## Cu3Ag (P4/mmm, tetragonal), (110) face, t_film = 7.6 Å
EAM (force field) results
surface formation energy: 1.16 J/m²

## Al7In6 (R-3m, rhombohedral), (10-11) face, t_film = 14.3 Å
mBEEF results
remark: doubtful: it includes the strain energy of another functional's geometry
surface formation energy: 0.60 J/m²

## TiSiO4 (P-421m, tetragonal), (100) face, t_film = 6.6 Å
rigid-ion Morse (force field) results
surface formation energy: 1.62 J/m²

## MnHfO4 (P2/c, monoclinic), (010) face, t_film = 15.4 Å
DFT-PBEsol results
remark: not the ground state
surface formation energy: 0.95 J/m²

## Pb2HgSr4 (R-3m, rhombohedral), (11-20) face, t_film = 8.5 Å
HSE12 results
remark: doubtful: it includes the strain energy of another functional's geometry
surface formation energy: 0.57 J/m²

## PdCoLaP2 (P4/nmm, tetragonal), (110) face, t_film = 4.1 Å
TM results
remark: doubtful: it includes the strain energy of another functional's geometry
surface formation energy: 1.45 J/m²

## In2CuAu6 (P42/mnm, tetragonal), (110) face, t_film = 12.5 Å
PET-OMat-S (machine-learned potential) results
surface formation energy: 0.71 J/m²

## Sn6Cu4AuCo (P-3m1, trigonal), (10-10) face, t_film = 3.5 Å
MACE-MPA-0 (machine-learned potential) results
surface formation energy: 0.61 J/m²

## BaLa4 (I4/mmm), (101) surface, 7.3 Å film
r2SCAN+SOC results
remark: doubtful: it includes the strain energy of another functional's geometry
surface formation energy: 0.68 J/m²

## Sc3SiTe2 (C2/m), (010) surface, 18.0 Å film
r2SCAN+SOC results
remark: doubtful: it includes the strain energy of another functional's geometry
surface formation energy: 1.41 J/m²

## Os2B3 (P63/mmc, hexagonal), (10-10) face, t_film = 7.6 Å
DFT-PBEsol results
surface formation energy: 2.90 J/m²

## Ni2PdPt (R-3m, rhombohedral), (11-20) face, t_film = 6.6 Å
MACE-MPA-0 (machine-learned potential) results
surface formation energy: 1.95 J/m²

## InPt2Gd (P63/mmc, hexagonal), (10-10) face, t_film = 3.9 Å
DFT-HSE06 results
remark: doubtful: it includes the strain energy of another functional's geometry
surface formation energy: 1.66 J/m²

## In2RhLa (Cmcm, orthorhombic), (001) face, t_film = 15.8 Å
BEEF-vdW results
remark: doubtful: it includes the strain energy of another functional's geometry
surface formation energy: 1.02 J/m²

## W8Nb (I4/mmm, tetragonal), (100) face, t_film = 4.8 Å
DFT-PBEsol results
surface formation energy: 4.50 J/m²

## FeTlBr3 (Pnma, orthorhombic), (001) face, t_film = 22.6 Å
r2SCAN+rVV10 results
remark: doubtful: it includes the strain energy of another functional's geometry
surface formation energy: 0.22 J/m²

## Al6Ni2Co3Rh (C2/m, monoclinic), (001) face, t_film = 6.1 Å
DFT-PBEsol results
surface formation energy: 2.06 J/m²

## Sn4AuPt (P4/mmm, tetragonal), (101) face, t_film = 3.8 Å
DFT-PBEsol results
surface formation energy: 0.58 J/m²

## Cu2MgSiS2Se2 (Fmm2, orthorhombic), (110) face, t_film = 13.8 Å
r2SCAN+SOC results
remark: doubtful: it includes the strain energy of another functional's geometry
surface formation energy: 0.71 J/m²

## Bi2PdY (P4/nmm, tetragonal), (100) face, t_film = 9.2 Å
PET-OMAD-S (machine-learned potential) results
surface formation energy: 0.78 J/m²

## Ca2MnO4 (Pbam), (010) surface, 13.9 Å film
r2SCAN+rVV10 results
remark: doubtful: it includes the strain energy of another functional's geometry
surface formation energy: 1.97 J/m²

## Al4FeSc2Ge2 (I4/mmm, tetragonal), (001) face, t_film = 9.4 Å
DFT-PBEsol results
surface formation energy: 0.94 J/m²

## PtNbSi (Pnma, orthorhombic), (010) face, t_film = 3.8 Å
PET-OMAD-S (machine-learned potential) results
surface formation energy: 2.35 J/m²

## Pd8Ag (I4/mmm), (110) surface, 11.7 Å film
PET-OMAD-S (machine-learned potential) results
surface formation energy: 1.77 J/m²